| crystal | space group | method | remark | Ru$_2$AgCu$_3$–Ru$_2$AgNi$_3$ mixing energy (Amm2 endmembers as reference) [meV/atom] |
|---|---|---|---|---|
| Ru$_2$AgCuNi$_2$ | Pm, no. 6 | PET-OMat-S (machine-learned potential) | - | 16.57 |
| Ru$_4$Ag$_2$CuNi$_5$ | Cm, no. 8 | r2SCAN | doubtful: it includes the strain energy of another functional's geometry | 2.011 |